DFT results

amorphous Al2O3 on monolayer WSe2, mean line of the regular W atoms inside the monolayer WSe2 in a stack; PBEsol on HSE06+D3(BJ) geometries (remark: one small model of the interface); 1σ site-to-site variation in initial-state ΔBE(W 4f) 0.02 eV
W(001)/o-Hf0.5Zr0.5O2/W(001) capacitor with an excess of 6.0 O/nm², mean line of the regular W atoms inside the electrode in a stack; PBEsol on r²SCAN geometries (remark: one small model of the interface; the stack has a lower, rebuilt form); 1σ site-to-site variation in initial-state ΔBE(W 4f) 0.02 eV